DFT results

compound  symmetry  method  remark  formation energy from the elements [eV/atom]
Al3GaSbAs3  P3m1  HSE  -  -0.46
Al3Ni2Pd  P4/mmm  OFR2  -  -0.72
Rb2K2AgF5  C2/m  PET-MAD-S 1.6+D3(BJ) (machine-learned potential)  -  -2.58
HgSrAsH  P3m1  GGA-PBEsol  -  -0.55
SnCu5Si  P4/mmm  DFT-LDA  -  0.00
ScKFr2Br2Cl4  I4/mmm  r²SCAN  -  -2.32
Al2GaInP3As  Cm  r2SCAN+rVV10  doubtful: it includes the strain energy of another functional's geometry  -0.55
Ru3NbTa  Cmcm  rev-vdW-DF2  doubtful: it includes the strain energy of another functional's geometry  -0.18
GaBP2  P3m1  PBEsol+D3(BJ)  doubtful: it includes the strain energy of another functional's geometry  -0.14
Al2SrS4  I422  HSE  -  -1.61
AgZnBiO4  I-4  r²SCAN  -  -0.77
W3MoTa  I4mm  rMS-RPBEl  doubtful: it includes the strain energy of another functional's geometry  -0.08
AlIn3P2As2  Amm2  AM05  doubtful: it includes the strain energy of another functional's geometry  -0.26
AuCs2Br  Fm-3m  r²SCAN  -  -1.24
AlTi4C2S  P-6m2  rSCAN  -  -1.15
Zn3BeSTe3  R3m  GGA-PBEsol  -  -0.46
HgAgCuSiTe4  I-4  r²SCAN  -  -0.14
Ag3CuGe2S4Te2  P1  r2SCAN+D3(BJ)  -  -0.27
PbGeSi  C2/m  vdW-DF-cx  doubtful: it includes the strain energy of another functional's geometry  0.26
V2CSn  R-3m  HSE  -  -0.40
ordered LaI2.5Br0.5  Amm2  HSE06+D3(BJ)  -  -2.19
In3Ti  I4/mmm  revTPSS  -  -0.13
Al3GaSb2As2  Pmm2  WC  -  -0.24
MgBa2H6  P-3m1  r²SCAN  -  -0.57
Cr5W  C2/m  RPA@PBEsol  doubtful: it includes the strain energy of another functional's geometry  0.07
Pb3ZnTe4  R3m  r²SCAN  -  -0.35
ordered Ga0.5Al0.5Sb  Pmm2  AM05  doubtful: it includes the strain energy of another functional's geometry  -0.13
Ru2Al3  P-3m1  optPBE-vdW  -  -0.47
Li2CdSiSe4  I-42m  r²SCAN  -  -0.97
Ba2FeAgO6  Fm-3m  HSE  not the ground state  -1.39
Cu4Zn2Si2Se5S3  P1  AM05  doubtful: it includes the strain energy of another functional's geometry  -0.43
FeC2N2SeS  Cm  rVV10  not the ground state  0.18